| Compound | Case | Theory | Remark | d_C-H [Å] | Bond length d(C-C) [Å] | Height relative to the topmost heavy atom of the surface before adsorption [Å] |
|---|---|---|---|---|---|---|
| α-cristobalite SiO2(101) slab with single (Q3) silanols at a coverage of 4.9 nm⁻² | C atom (in C3H8O2V; bonded to 3 H and C; one of 2 alike) of the adsorbed product of the step O-VO(OiPr)2* → O-VHO(OiPr)* + Me2C=O (earlier: VO(OiPr)3 binds at O-H and loses OiPr as iPrOH), adsorbed at a surface density of 0.61 × 10¹⁴ per cm² | r2SCAN+rVV10 | the product may have lower forms | 1.09 | 1.51 | 1.4 |